Calculated properties

At the r2SCAN+rVV10 level, RbMgAs (P4/nmm) shows a formation energy of -0.8 eV per atom.